[HSE06-D3(BJ)//r²SCAN+rVV10 with a ωB97M-V cluster correction] Si(110) (rest of the surface covered with H), reaction SiH2CH3* + H* → SiH2* + CH4(g) (elimination from an adsorbed fragment; the group's CH3 leaves with the other site's H) at two bonded surface atoms (Si-SiH2CH3 and Si-H), 1.25 nm² cell (remark: not checked against measurements): Ea = 3.01 eV
[r2SCAN] SrGa2 (strontium digallide) (P6/mmm), r2SCAN structure: ρλ along the a axis at constant λ = 17.3 ×10⁻¹⁶ Ω m², ρλ along the c axis at constant λ = 39.4 ×10⁻¹⁶ Ω m², resistivity × mean free path (constant MFP, based on direction-averaged conductivity) = 21.3 ×10⁻¹⁶ Ω m²
[r²SCAN-D4//ωB97X-D3(BJ)] gas-phase electron-impact ion-pair formation e⁻ + (AlH3)2 → AlH3⁺ + AlH3⁻ + e⁻ (remark: not checked against measurements): 0 K thermochemical threshold energy = 11.19 eV
[r²SCAN+rVV10//rev-vdW-DF2] MoH2Cp adsorbed on Mo(110) (remark: the same calculation in rev-vdW-DF2 missed its lab check): reaction energy of formation from solid molybdenum, gaseous CH4 and gaseous H2 = 3.73 eV
[r²SCAN ΔSCF on r²SCAN+rVV10 geometries] amorphous SiO2 with 4.1 OH per nm², O atom (in CH3O3S; bonded to S; one of 2 alike) of the adsorbed product of the step OH* + MeSO3H → O3SMe* + H2O, coverage 0.69 per nm² (remark: its lab check passed, but had no case like this; one small patch, and a learned potential made the glass; the surface is metastable, as it has a lower form; the product may have lower forms): O 1s XPS binding energy referred to the vacuum level of the surface before adsorption and calibrated to a single measured peak = 538.23 eV, O 1s CLS relative to the substrate component = 0.02 eV, initial-state contribution to the substrate-referenced oxygen 1s binding-energy shift = 0.02 eV, O 1s XPS shift due to final-state effects, measured from the substrate's own peak = 0.00 eV
[r²SCAN-D4//ωB97X-D3(BJ)] gas-phase dissociative electron attachment e⁻ + Co(tmeda) → Co⁻ + tmeda, tmeda: tetramethylethylenediamine (remark: not checked against measurements; a ground state's spin is unsure): 0 K thermochemical threshold energy = 0.27 eV
[LDA on r²SCAN+rVV10 geometries] Hf on the Al site at the 180° domain boundary on the (21-30) plane in wurtzite AlN, an IDB* with a kink every 2½ cells, whose step moves those kinks, at -2% biaxial strain across the polar axis, charge +1, one defect per 81 Å² of wall (remark: not checked against measurements; uncorrected for its images' field, which can attract the wall): defect binding energy at the domain wall, where positive values favour binding = 0.022 eV, absolute energy difference between the two domains = 0.000 eV
[transition-state theory on ωB97M-V//r²SCAN+rVV10] a-HfO2 (6.7 OH/nm²), PH3 adsorbed, 1.19 nm² cell, gas at 10 Pa (remark: not checked against measurements; one patch of a glass that a learned potential made): log₁₀ of the equilibrium fractional surface coverage of the undissociated molecule at 250 °C, reactions excluded = -5.5
[PBEsol on HSE06 geometries] anatase titanium(IV) oxide, vacancy on the titanium sublattice (VTi), charge -3, spin 1/2, about C2v symmetry, nucleus: Ti with 6 O at 1.80 to 2.16 Å, 1.98 Å from the atom with the most spin, mean of 2 alike (remark: this charge is never the stable one): isotropic part of the ⁴⁷Ti hyperfine tensor = 3.43 MHz, anisotropic HFCC b(⁴⁷Ti) in A∥ = A_iso + 2b = -0.13 MHz, ⁴⁷Ti QCC = -16.5 MHz, net spin within the atom's Voronoi cell = -0.028 electrons
[r²SCAN+rVV10] m-WO3(001), clean surface, ligand transfer O* + SOCl2 → O-SOCl* + Cl*, which hands Cl to a top W atom (originally bonded to 5 O), 1.08 nm² cell (remark: not checked against measurements; other bonds change too): activation barrier in the reverse direction = 0.61 eV
[r2SCAN] indium gallium oxide (amorphous, 3 In per 1 Ga), O atom (bonded to 4 In; 3.04 Å from the defect) at an O vacancy holding two H (charge +2; as one H on metal and a hydroxyl; the missing O was bonded to 3 In; nearest metals In at 1.8 Å, In at 2.2 Å, In at 2.3 Å, In at 3.7 Å and In at 3.7 Å) (remark: not checked against measurements; a learned potential made the glass; without the cell's charged background, about 0.2 eV higher per unit of positive charge; with the core hole its sign may differ): initial-state ΔBE(O 1s) vs. the O mean in the defect-free film = 0.44 eV, defect-induced initial-state shift in the O 1s binding energy of the same atom = 0.30 eV
[r2SCAN] Σ73 (661)[1-10] symmetric tilt grain boundary in fcc Al (remark: not checked against measurements): work of separation = 1.74 J/m2